Q: What does HSE06 hybrid DFT give for RbY(SeO3)2 (Pnma)?
A: The theoretical Eg is 5.74 eV.

Q: What does HSE06 hybrid DFT give for Pb3Zn3(TeO6)(PO4)2 (P321)?
A: The theoretical Eg is 4.70 eV.
In the lab, Pb3Zn3(TeO6)(PO4)2 (P321) shows a band gap of 4.9 eV (trigonal).

Q: What does HSE06 hybrid DFT give for In2PaVO8 (Cmmm)?
A: The theoretical Eg is 2.82 eV.

Q: What does HSE06 hybrid DFT give for K3AsSe3 (P213)?
A: The theoretical Eg is 3.00 eV.

Task: estimate the HSE06 hybrid DFT result for Mg2CdO2(SO4) (P-1).
Answer: theoretical Eg 4.70 eV

Task: estimate the HSE06 hybrid DFT result for InSnTe3 (P-31m).
Answer: theoretical Eg 0.68 eV

Task: estimate the HSE06 hybrid DFT result for Tl3YSb2S6 (C2/m).
Answer: theoretical Eg 1.34 eV

Task: estimate the HSE06 hybrid DFT result for Li4CaN2 (I41/amd).
Answer: theoretical Eg 2.25 eV